Computed values

Compound  Case  Functional  Remark  ΔH of reaction at 298 K [kJ mol⁻¹]
gas-phase abstraction Ni(dmap)2 + OH → Ni(CH3N(CH3)CH2C(CH3)O)(dmap) + H2O  dmap: 1-dimethylamino-2-propoxide  PW6B95-D3(BJ)//ωB97X-D3(BJ)  the same calculation in ωB97M-V missed its lab check on transition metals' reaction enthalpies  -157.7